First-principles data

PBEsol (partly with r2SCAN force constants) + T-matrix and Boltzmann transport run on beta-trisilicon tetranitride, phosphorus dopant on a nitrogen site (PN), neutral phosphorus relaxed away from the 6h nitrogen position, 1×10²⁰ defects per cm³, mean over crystal directions (remark: the same calculation in r2SCAN missed its lab check; may not be converged in the phonon mesh; this method makes the pure crystal's conductivity far too high) finished: added thermal resistivity at 300 K = 5.7 m K/kW